DFT results

- Zr3PO (space group R-3): revTPSS (remark: doubtful: it includes the strain energy of another functional's geometry) E_form -1.57 eV atom⁻¹
- MnTi3S6 (space group R-3): WC (remark: doubtful: it includes the strain energy of another functional's geometry) E_form -1.35 eV atom⁻¹
- SnNiZr (space group Cmcm): rev-vdW-DF2 E_form -0.44 eV atom⁻¹
- FeMo4 (space group I4/m): PET-OMat-S (machine-learned potential) E_form 0.12 eV atom⁻¹
- V3Si5C8 (space group P3m1): PET-OMat-S (machine-learned potential) E_form 0.00 eV atom⁻¹
- CoAl7 (space group Fm-3m): RPA@PBEsol (remark: doubtful: it includes the strain energy of another functional's geometry) E_form -0.04 eV atom⁻¹
- Cd2HgZnSe4 (space group Ima2): r2SCAN E_form -0.63 eV atom⁻¹
- BiSeBr (space group P3m1): r²SCAN+D3(BJ) E_form -0.72 eV atom⁻¹
- Hg6ZnTe7 (space group R3m): BEEF-vdW (remark: doubtful: it includes the strain energy of another functional's geometry) E_form -0.07 eV atom⁻¹
- SrTl2As2 (space group R-3m): r²SCAN+rVV10 (remark: doubtful: it includes the strain energy of another functional's geometry) E_form -0.52 eV atom⁻¹
- Tl2Se5 (space group C2/m): PET-MAD-S 1.6 (machine-learned potential) E_form -0.22 eV atom⁻¹
- Sn2CdPbSe4 (space group Imma): optB88-vdW (remark: doubtful: it includes the strain energy of another functional's geometry) E_form -0.55 eV atom⁻¹
- Ni2GdGe2 (space group I4/mmm): PBEsol E_form -0.75 eV atom⁻¹
- Hf4Si2CP (space group P-3m1): SevenNet-0 (machine-learned potential) E_form -0.91 eV atom⁻¹
- MgGaF5 (space group P-1): AM05 E_form -2.95 eV atom⁻¹
- PbCa2Cl6 (space group P-31m), P-31m order with 33% unlike pairs: r²SCAN+D3(BJ) E_form -2.29 eV atom⁻¹